Simulation summary

According to r2SCAN-D4//ωB97X-D3(BJ), dissociative electron ionisation of an isolated RhHF2 molecule giving neutral RhF2, H⁺ and 2 outgoing electrons (remark: not checked against measurements) has a thermodynamic threshold energy at 0 K of 16.01 eV. At the transition-state theory on optB88-vdW//r2SCAN+rVV10 level, the reaction OH* + SiMe3(NHSiMe3) → hmds* + H2O (SiMe3(NHSiMe3) = hexamethyldisilazane) on amorphous HfO2 surface with an OH density of 6.7 nm⁻² (1.19 nm² surface unit cell, gas-phase pressure of 10 Pa) (remark: r2SCAN+rVV10 missed its lab check on sticking probabilities; one patch of a glass that a learned potential made; with estimated vibrations) shows a common logarithm of the net per-site reaction rate in s⁻¹ at 150 °C, competition from other reactions ignored of -9.0, a common logarithm of the net per-site reaction rate in s⁻¹ at 250 °C, competition from other reactions ignored of -7.6, a common logarithm of the net per-site reaction rate in s⁻¹ at 350 °C, competition from other reactions ignored of -6.6 and a common logarithm of the net per-site reaction rate in s⁻¹ at 450 °C, competition from other reactions ignored of -5.9. At the DFT-r2SCAN level, a free-standing 0.62 nm thick (111) film of NiSi2 (space group Fm-3m) (6 atomic layers, both faces Si-terminated and cut 0.78 Å above the next Ni layer, with 8 F atoms/nm² adsorbed in an ordered layer on the top face, 300 K, current along [1-21]) (remark: not checked against measurements) shows a Sharvin conductance per width G_Sh/W at a Fermi-level offset of -0.2 eV of 7.48 G₀/nm, a Sharvin conductance per width G_Sh/W at a Fermi-level offset of -0.1 eV of 6.92 G₀/nm, a Sharvin conductance per width G_Sh/W at a Fermi-level offset of +0.1 eV of 3.98 G₀/nm and a Sharvin conductance per width G_Sh/W at a Fermi-level offset of +0.2 eV of 3.50 G₀/nm. According to r2SCAN+rVV10, bare CoSi2(111), ending in a Si-Co-Si trilayer has a work function φ of 5.3 eV. According to r2SCAN with semicore states, an O atom (bonded to 3 In at 2.08 to 2.22 Å) in InGaZnO4 in a low-density amorphous state at 5.53 g/cm³ (quenched sample no. 5, free of defects) (remark: such values missed their lab check; a learned potential made the glass) has a ¹⁷O quadrupole coupling constant (C_Q) of 2.17 MHz. At the r2SCAN on HSE06 geometries level, a N_O-V_Al pair in α-Al2O3 (charge -1, spin 1/2, about C1 symmetry, nucleus: O with 1 N at 1.42 Å and 2 Al at 1.92 to 2.00 Å, 1.42 Å from the atom with the most spin) (remark: in a test radical the isotropic part was over 25% off the all-electron value) shows a ¹⁷O isotropic hyperfine coupling constant of -20.4 MHz and an electron–nuclear dipolar coupling constant T for ¹⁷O (A∥ = A_iso + 2T) of -17.1 MHz. According to transition-state theory on RPBE with r2SCAN+rVV10's prefactor, an isolated Mo adatom on Mo(110) with 0.25 ML of Pd substituted into the surface layer (remark: not checked against measurements; the added element's arrangement is assumed) has a k_hop per path along the easiest direction (T = 25 °C) of 1.8e-08 s⁻¹, a k_hop per path along the easiest direction (T = 100 °C) of 0.00021 s⁻¹, a k_hop per path along the easiest direction (T = 250 °C) of 9.5 s⁻¹ and a k_hop per path along the easiest direction (T = 400 °C) of 3600 s⁻¹. According to r2SCAN+rVV10, N2H4 adsorbed on bare Ru(0001) (coverage 0.99 per nm², intact) (remark: this method missed its lab check) has an E_ad (negative values indicate attraction to the surface) of -1.90 eV. According to HSE06 on r2SCAN+rVV10 geometries, wz-AlN:Zn,Ti with 16.7% Zn and 16.7% Ti as percentages of all cation sites (no applied stress, one quasirandom Al32Zn8Ti8N48 supercell, lowest-energy route found for polarity inversion of 48 f.u., path unconstrained) (remark: not checked against measurements) has a barrier height for polarization switching of 82.9 meV per formula unit. At the DFT-r2SCAN level, Sn at the fcc Rh Σ5 (310)[001] symmetric tilt GB (one solute per 0.91 nm² of boundary area) (remark: only its sign was checked against measurements) shows a Rice-Wang change in work of separation per solute atom, solute left in its as-cleaved position (negative if embrittling) of -0.88 eV and a Δ(2γ_int), solute left at its as-cleaved site of -0.15 J/m^2. According to DFT-r2SCAN, vanadium (V, which isn't a vacancy) on Si's site in beta-Si3N4 (space group P63/m) (in its lowest form at each charge) (remark: not checked against measurements) has a charge-state -1 relaxation volume, Fermi level pinned to the valence band edge of 8.5 Å3 and a relaxation volume for q = -1, E_F at the CBM of 6.2 Å3. At the r2SCAN+rVV10 level, tetragonal P42/nmc HfO2 with Y substituting 6.25% of the cation sites and charge-compensating vacancies on 1.56% of the O sites (epitaxially strained to the (001) plane of the polar phase at +2% biaxial strain, in its own lowest-energy orientation, single Hf30Y2O63 SQS) (remark: the tetragonal cell is distorted, and is tetragonal only on average) shows a density of 9.771 g/cm3 and an effective polar phonon frequency of 257 cm⁻¹. At the r2SCAN ΔSCF on r2SCAN+rVV10 geometries level, an N atom (in NH2; bonded to 2 H, and to O of the surface; accepting an H bond from O) of reacted NH (turned into NH2 (with H from the slab, on O)) on OH-terminated amorphous SiO2 (4.1 OH nm⁻²) (surface coverage 0.69 nm⁻²) (remark: not checked against measurements; one small patch, and a learned potential made the glass; the surface is metastable, as it has a lower form; other products may be lower) shows a nitrogen 1s core-electron binding energy shift (ΔCEBE) from N bonded to 3 H in gaseous NH3 of 1.53 eV, a N 1s BE shift, initial-state part (reference: N bonded to 3 H in gas-phase NH3) of 3.05 eV and a final-state relaxation contribution to the N 1s chemical shift from nitrogen bonded to 3 hydrogen atoms in the free NH3 molecule of -1.52 eV. According to DD-PBE0 on r2SCAN+rVV10 geometries, rutile TiO2–HfO2 with (100) superlattice ordering (1 and 1 cation planes in turn, stress-free, space group Cmm2) (remark: not checked against measurements) has a theoretical band-gap energy of 4.2 eV. According to HSE06 (relaxed in HSE06), one added water molecule (whole or as two hydroxyls) in amorphous In-Ga oxide (In:Ga = 1:1) (mean over sites beside voids, Fermi level at the conduction band minimum, against water vapour) (remark: a learned potential made the glass; not checked against measurements, and a related check on crystals missed; without dispersion) has a formation energy (charge 0, as two hydroxyls) of -0.70 eV and a formation energy (charge 0, as a whole molecule) of -0.35 eV. According to transition-state theory on ωB97M(2)//PBE0-D3(BJ), the gas-phase reaction Sc(dmap)3 + H2O → Sc(OH)(dmap)2 + Hdmap (dmap: 1-dimethylamino-2-propoxo) (remark: not checked against measurements; the saddle lies below the separated products; the reactants first form a complex; the barrier from the reactants' complex may be much higher) has a base-10 logarithm of the per-molecule reaction rate in s⁻¹ at 200 °C and p(co-reactant) = 100 Pa of 3.3, a base-10 logarithm of the per-molecule reaction rate in s⁻¹ at 300 °C and p(co-reactant) = 100 Pa of 3.0 and a base-10 logarithm of the per-molecule reaction rate in s⁻¹ at 400 °C and p(co-reactant) = 100 Pa of 2.8. At the B3LYP-D4/C-PCM level, the breaking of the boron–oxygen bond of BF2–OSi(OH)3, a molecular model of borosilicate glass, by solvent water (associative reaction in pure water with 3 more waters included explicitly) (remark: this method missed its lab check) shows a Gibbs free energy at 25 °C of the upper point relative to the lower point (points taken from the ωB97M-V barrier) of 48.9 kJ mol⁻¹. According to scalar-relativistic Hartree-Fock, an isolated Ta⁰–Bi⁰ atom pair (head-on approach along the lowest potential curve found, at the stated c.m. energy) (remark: not checked against measurements; lacks spin-orbit coupling, which matters here) has a distance of closest approach at 1 eV of 2.316 Å, a distance of closest approach at 3 eV of 2.160 Å, a distance of closest approach at 10 eV of 1.905 Å, a distance of closest approach at 30 eV of 1.627 Å and a distance of closest approach at 100 eV of 1.313 Å. At the HSE06 on r2SCAN geometries level, a Zn atom (bonded to 4 O; to 5 O without the defect; 2.54 Å from the defect) at an O vacancy (charge +2; the missing O was bonded to 4 Zn; nearest metals Zn at 2.0 Å, Zn at 2.4 Å, Zn at 2.4 Å, Zn at 2.5 Å and Zn at 3.2 Å) in amorphous InZnO_x (In/Zn = 1/5) (remark: such values missed their lab check; a learned potential made the glass; includes a lasting rearrangement of the glass) shows a ⁶⁷Zn C_Q of -12.7 MHz. According to r2SCAN + T-matrix and Boltzmann transport, In on Be's site in wurtzite BeO (space group P63mc) (charge -1, no free-carrier scattering, 1e20 defects/cm³, averaged over directions) (remark: this method missed its lab check on dopants that give free carriers; the defect's scattering is probably a little low) has a lattice thermal conductivity κ_L at 200 K of 114 W/(m·K), a lattice thermal conductivity κ_L at 400 K of 89.3 W/(m·K) and a lattice thermal conductivity κ_L at 600 K of 70.5 W/(m·K). According to DFT-PBEsol, carbon segregated at the Ir(111)∥TiN(001) coincidence interface (solute coverage 1 atom per 1.02 nm², 16:11 coincidence cell, 4.3° rotation, TiN strained 3.6% and 0.3%) (remark: the same calculation in r2SCAN missed its lab check; an idealized interface, with no sites tried inside the TiN) has a solute-induced change in the work of separation per solute atom in the Rice-Wang model, solute on the TiN side after fracture (negative = embrittling) of 2.26 eV. At the DFT-r2SCAN level, P on O's site in bixbyite In2O3 (space group Ia-3) (net spin 1 μB at charge +4 and 0 μB at charge +3) (remark: it has rearranged away from the named sites; one charge is never the lowest (negative U); the host also self-traps holes; such barriers missed their lab check, and real ones can be far lower) shows a classical hole capture barrier at charge +3 from the configuration coordinate diagram of 0.00 eV and a Marcus barrier height for hole trapping at the defect with charge +3 of 0.00 eV. According to r2SCAN with semicore states, an In atom (bonded to 5 O at 2.06 to 2.44 Å) in amorphous mixed oxide of indium, gallium and zinc in the atomic proportions 1:2:1 (quenched sample no. 1, free of defects) (remark: such values missed their lab check, which had only other elements; a learned potential made the glass) has a ¹¹⁵In C_Q of -324 MHz. At the transition-state theory on ωB97M-V//PBE0-D3(BJ) level, the gas-phase reaction GeH3(vinyl) → GeH2 + C2H4 (remark: not checked against measurements) shows a log10(k∞/s⁻¹) at 200 °C of -13.1, a log10(k∞/s⁻¹) at 300 °C of -8.4 and a log10(k∞/s⁻¹) at 400 °C of -5.1. At the r2SCAN+rVV10//rev-vdW-DF2 level, the reaction Ir(acac)(CO)2* + O* → Ir(CH3C(O)CC(CH3)O)(CO)2* + OH* on Ir(111) (acac: acetylacetonate) (remark: the same calculation in rev-vdW-DF2 missed its lab check) shows an E_a relative to separately adsorbed reactants of 1.58 eV. At the RPBE//rev-vdW-DF2 level, CH2CCHCC adsorbed on Sc/Si-terminated ScSi(010) (axes c < a < b) (remark: the same calculation in rev-vdW-DF2 missed its lab check) shows an energy of formation from CH4(g) and H2(g) of 8.06 eV. At the harmonic transition-state theory on rev-vdW-DF2 level, the reaction Al(CH3CH(CH2)CH3)(Me-amd)* → Al(Me-amd)* + CH3CH(CH2)CH3* on Al-terminated RuAl(100) (Me-amd: N,N'-dimethylacetamidinate) (remark: this method missed its lab check on barriers; the barrier may be far too high, as the path may not begin at the reactant's lowest pose) shows a log10 k_fwd (s⁻¹) at 200 °C of 1.7, a log10 k_fwd (s⁻¹) at 300 °C of 3.9, a log10 k_fwd (s⁻¹) at 400 °C of 5.5 and a lg(k_rev/s⁻¹) at 300 °C, site-normalised, unit coverages of 6.1. According to r2SCAN+rVV10, aluminum-doped wurtzite Ga0.75Sc0.25N (33.3% of cation sites) (zero stress, one Ga20Al16Sc12N48 special quasirandom structure (SQS), single-domain) (remark: this method missed its lab check) has a piezoelectric strain coefficient d33 of 11.0 pm/V, a piezoelectric strain coefficient d31 of -4.2 pm/V, a piezoelectric strain coefficient d15 of -3.1 pm/V and a d33,f with in-plane substrate clamping, along c of 6.97 pm/V. According to LC-ωPBE-D3(BJ)/SMD//B3LYP-D4, the reaction of Si(OH)3-OH with H2SO4 in water that breaks the Si-O bond (3 additional explicit water molecules, 1 M preassociated etchant, associative pathway) (remark: this method missed its lab check; the change with temperature is unreliable) has a log10(k_Eyring/s⁻¹) per bond at 80 °C with 1 mol/L pre-associated etchant of 3.5 and a log10(k_Eyring/s⁻¹) per bond at 160 °C with 1 mol/L pre-associated etchant of 3.4. At the r2SCAN with HSE06 band edges level, interstitial P in MgO (space group Fm-3m) (remark: a lower state may be missing; an unsure finite-size correction; the host's gap may be too narrow) shows a (3+/5+) thermodynamic transition level above the valence band edge of 1.21 eV and a (3+/5+) thermodynamic transition level below the conduction band edge of 5.32 eV. At the LAK on r2SCAN geometries level, an In atom (neighbours O at 2.14, 2.14, 2.15, 2.18 and 2.22 Å; nearest metal Zn at 3.02 Å; 4.5 Å from the defect) at an O vacancy (charge +1; the missing O was bonded to 3 In and 1 Zn; nearest metals In at 2.1 Å, In at 2.3 Å, Zn at 2.6 Å, In at 2.7 Å and Zn at 2.9 Å) in amorphous In-Ga-Zn oxide (In:Ga:Zn = 3:1:1) (remark: a learned potential made the glass; it may ionize in a larger cell; this form is never the stable one in HSE06) shows an atomic s spin population ρ_s in the PAW sphere of 0.005 electrons, a p-electron spin moment of the atom within its PAW sphere of 0.000 electrons and an atomic d spin population ρ_d within the PAW radius of 0.000 electrons. According to DFT-PBEsol, the A step (close-packed, with a square microfacet) on the N-ended (111) surface of TiN (space group Fm-3m) (unreconstructed, one layer high, from the vicinal (223) surface with terraces 12.0 Å wide, lowest-energy edge termination in PBEsol at midway chemical potentials, whose least coordinated atom is N with 3 neighbours, with 0.33 fewer N atoms per period than the crystal and its terraces would have, for the N atom with 5 neighbours within 2.53 Å) has an outward relaxation perpendicular to the vicinal surface relative to the bulk-terminated position of -0.12 Å and an average relative bond-length change Δd/d_bulk of -0.6 %.